{"compound": "CeMgPd", "space_group": "#189", "method": "r2SCAN+rVV10", "mass density [g/cm3]": 6.54, "decomposition energy (negative if stable) [meV atom⁻¹]": -15, "energy of cohesion [eV per atom]": 4.09, "D(EF) [per eV per atom]": 0.97}
{"compound": "DyPdSn", "space_group": "Pnma", "method": "r2SCAN meta-GGA", "bulk modulus K [GPa]": 102}
{"compound": "CaYZn10", "space_group": "Pmmm", "method": "r2SCAN meta-GGA", "E_f [eV per atom]": -0.31}
{"compound": "wurtzite InAs", "measured": "InAs (F-43m): cohesive energy 3.1 eV per atom (298 K); InAs (cubic, F-43m): density 5.667 g/cm³ (300 K)", "method": "r2SCAN+rVV10", "mass density [g/cm3]": 5.60, "decomposition energy (negative if stable) [meV atom⁻¹]": 7, "energy of cohesion [eV per atom]": 3.21}